Simulation summary

We ran PBE+D3(BJ) on ReS2Se2V (P-6m2, No. 187) and found that its DOS within ~0.2 eV of E_F is 0.638 states/eV per atom, its spin polarization near E_F is -11.20 % and its largest on-site spin moment is 0.697 μB. When GdO2Y (R3m, No. 160) is calculated with r2SCAN+rVV10 (remark: doubtful), the DOS within ~0.2 eV of E_F is 0.873 states/eV per atom and the spin polarization near E_F is 0.52 %.